## cubic AlAs, F interstitial defect
HSE06 results
distance from the F atom to its nearest neighbour, Al (charge +1): 1.74 Å
distance from the F atom to its nearest neighbour, Al (charge -1): 2.06 Å

## corundum (Al₂O₃), F interstitial defect
DD-RSH-CAM results
distance from the F atom to its nearest neighbour, Al (charge +3): 1.77 Å
distance from the F atom to its nearest neighbour, Al (charge +2): 1.77 Å
distance from the F atom to its nearest neighbour, Al (charge +1): 1.79 Å
distance from the F atom to its nearest neighbour, Al (charge -1): 1.79 Å

## zinc-blende AlP (F-43m), F on P's site
DD-RSH-CAM results
distance from the F atom to its nearest neighbour, Al (charge +2): 1.91 Å
displacement of the F atom from the lattice site (charge +2): 0.81 Å
distance from the F atom to its nearest neighbour, Al (charge 0): 1.85 Å
displacement of the F atom from the lattice site (charge 0): 1.22 Å